Within PBEsol on HSE06 geometries, the Cl_O–Al_Zr pair in monoclinic ZrO2 (charge -1, spin 1/2, on the O site with 3 Zr at a mean 2.09 Å, about C1 symmetry, nucleus: Zr with 7 O at 2.05 to 2.30 Å, 3.29 Å from the atom with the most spin) (remark: hardly checked against measurements for such a metal; much of the isotropic part may be the PAW potential's error; the isotropic part is numerically unsure by about 3 MHz; the orbital term is left out, and may be large; the isotropic part lacks core polarization) is found to have an isotropic ⁹¹Zr HFCC of 8.76 MHz.
Within hybrid DFT (HSE06), the W_Hf–La_Hf pair in ordered Hf0.5Zr0.5O2 (space group Pc) (polar orthorhombic phase, Hf and Zr in alternate (001) planes, charge -1, spin 1, about C1 symmetry, nucleus: Zr with 7 O at 2.01 to 2.34 Å, 3.44 Å from the atom with the most spin) (remark: hardly checked against measurements for such a metal; the isotropic part is numerically unsure by about 3 MHz; the isotropic part lacks core polarization) is found to have an isotropic ⁹¹Zr HFCC of -4.99 MHz.